Q: What does PBEsol give for Ga4P3As (space group I-42m)?
A: The bulk modulus is 81 GPa.

Q: What does PBE+D3(BJ) give for AlB2N3 (space group P-6m2) (at 4 GPa)?
A: The mean atomic volume is 9.5 Å³ per atom.

Task: estimate the PBE result for wurtzite magnesium sulphide.
Answer: calculated minimum vertical band gap 3.379 eV

Q: What does PET-OMat-S (machine-learned potential) give for monoclinic WTi3Si4 (space group Pm, #6) (+1% uniaxial strain parallel to [100])?
A: The strain energy is 1.344 meV/atom and the uniaxial stress σ (positive in tension) is 2.868 GPa.

Task: estimate the PBEsol result for monoclinic LaTa3O9 (space group C2/m, #12) (-1.6% uniaxial strain parallel to [001]) (remark: doubtful).
Answer: me* 0.46 m_e

Q: What does PBE give for PbSiGe2 (space group P3m1) (-1.5% biaxial strain in the (0001) plane) (remark: doubtful)?
A: The avg. Fermi velocity vF is 4.983 10⁵ m/s.

Q: What does PBE give for orthorhombic MnCoNi2 (space group Pmmm, #47) ((001) plane strained biaxially by -2.4%, remaining dimensions unchanged) (remark: not the ground state)?
A: The magnetic moment per atom is 1.45 Bohr magnetons per atom.

Q: What does r²SCAN give for TiWC2 (space group Pmm2)?
A: The crystal density is 9.962 g/cm³, the average nearest-neighbor distance is 2.176 Å, the lattice parameter a is 2.787 Å, the lattice constant b is 2.956 Å, the lattice parameter c is 5.174 Å and the average distance from the Ti site to its 6 nearest neighbors is 2.237 Å.

Task: estimate the r²SCAN result for tetragonal Ba3Sn2 (space group P4_32_12, #96) ([001] axis strained by +1%, remaining dimensions unchanged).
Answer: average nearest-neighbor distance 3.343 Å, min. Ba–1NN distance 3.538 Å and maximum first-shell Ba–neighbour separation r_max 4.671 Å

Q: What does PBE give for trigonal W2MoO9 (space group P-3m1, #164) ((0001) plane strained biaxially by +3.6%)?
A: The mean atomic volume is 14.4 Å³ per atom.

Q: What does HSE06 give for a 2D slab of CoNbS4 (uniaxial strain of +1.5% parallel to the shortest primitive vector, no Poisson relaxation) (remark: doubtful: the step to a band edge, which was taken from another method's bands, may not hold here)?
A: The EA is 4.99 eV.

Task: estimate the PBE+D3(BJ) result for HfZrSSe3 (space group P3m1) (+1.5% biaxial strain in the (0001) plane).
Answer: strain energy 4.504 meV/atom and mean in-plane stress (negative in compression) 2.036 GPa

Q: What does PBEsol give for AlGa5As6 (space group P31m)?
A: The me* is 0.05 m_e.

Q: What does HSE06 give for tetragonal NaLaSn2O6 (space group I-42m, #121)?
A: The calculated electronic band gap is 3.63 eV.

Task: estimate the PBE result for hexagonal ZrRuSi (space group P-62m, #189).
Answer: electronic density of states near the Fermi level (within about 0.2 eV) 0.439 states/eV per atom

Task: estimate the PET-OMat-S (machine-learned potential) result for MgGeSi2N4 (space group I-4).
Answer: mean atomic volume 11.7 Å³ per atom

Task: estimate the CHGNet 0.3.0 (machine-learned potential) result for monoclinic PtPdGeSi (space group P2_1/m, #11) ((100) plane strained biaxially by +1%).
Answer: mean atomic volume 16.3 Å³ per atom

Task: estimate the r²SCAN+rVV10 result for rhombohedral RuMoN2 (space group R-3m, #166) (under an applied pressure of 6 GPa).
Answer: electronic density of states near the Fermi level (within about 0.2 eV) 0.704 states/eV per atom and avg. Fermi velocity vF 4.547 10⁵ m/s

Task: estimate the LDA result for rhombohedral CdMg4SeTe4 (space group R-3m, #166).
Answer: heat of formation -0.75 eV atom⁻¹

Q: What does vdW-DF2 give for orthorhombic ScBN2 (space group Pmm2, #25) (constrained to the AlBN2 lattice)?
A: The electronic density of states near the Fermi level (within about 0.2 eV) is 0.171 states/eV per atom.

Task: estimate the PET-OMAD-S (machine-learned potential) result for NbMoN2 (space group P-3m1).
Answer: bulk modulus 329 GPa

Q: What does PBEsol0 give for hexagonal STO (space group P6_3/mmc, #194) (remark: doubtful: differences from other cells or methods may come from unequal k-meshes, smearings or other settings)?
A: The calculated minimum vertical band gap is 4.028 eV.
As measured, SrTiO3 (Pm-3m) has a smallest direct gap of 3.74 eV (photoelectrolysis quantum efficiency).

Q: What does PBE+D3(BJ) give for monoclinic ordered WS0.25Se1.75 (space group Pm, #6) ((001) plane strained biaxially by -0.5%)?
A: The hole conductivity effective mass (directional harmonic mean) is 0.847 m_e, the strain energy is 0.796 meV/atom and the mean in-plane stress (negative in compression) is -1.227 GPa.

Task: estimate the PBE result for Sr2RuSnO6 (space group C2/m) (remark: doubtful: it includes the strain energy of another functional's geometry).
Answer: heat of formation -1.88 eV atom⁻¹